Simulation summary

- Zr₄CoGe (space group #97): r²SCAN highest magnetic moment on any atom 1.35 μB, net magnetization 0.00 T, spin polarization ratio at the Fermi energy (absolute value) 0.0 %, ferromagnetic stabilization energy relative to the lowest competing magnetic order -58 meV per magnetic atom
- MoMnPt₂ (space group #123): r²SCAN highest magnetic moment on any atom 4.01 μB, net magnetization 0.00 T, spin polarization ratio at the Fermi energy (absolute value) 0.0 %, ferromagnetic stabilization energy relative to the lowest competing magnetic order -77 meV per magnetic atom